DFT results

According to DFT (PBEsol), 4H-Au in P63/mmc (started as P63/mmc) has a phonon-limited in-plane resistivity ρ$_{ab}$ at 300 K of 2.651 μΩ·cm, a phonon-limited electrical resistivity ρ$_c$ at 300 K of 2.962 μΩ·cm, a λ of 0.186 and an electron mean free path at 300 K of 32.09 nm. In the lab, Au (Fm-3m) shows a resistivity of 2.35 μΩ cm (bulk) and an electron–phonon coupling constant of 0.13 (femtosecond pump-probe reflectivity). In the lab, Au (fcc, Fm-3m) shows a resistivity of 2.2 μΩ cm (300 K). According to r2SCAN+D3(BJ), TaPt$_2$Se$_4$STe in Cm, No. 8 has a V/N of 22.1 Å³/atom. At the r2SCAN meta-GGA level, YCoAl$_2$ in Cmcm, No. 63 (remark: without LO-TO splitting) shows a highest-frequency Γ mode without LO–TO splitting of 354 cm^-1. According to DFT (PBEsol), NbCoSi in P4/nmm has a near-Fermi-level density of states (DOS, window half-width ≈ 0.2 eV) of 0.465 states/eV per atom, a shear modulus (VRH average) of 126.6 GPa, a Hill-averaged Young's modulus of 320.6 GPa, an elastic stiffness constant C$_{11}$ of 358.8 GPa, an elastic stiffness constant C$_{12}$ of 167.7 GPa and an elastic stiffness constant C$_{13}$ of 145.0 GPa.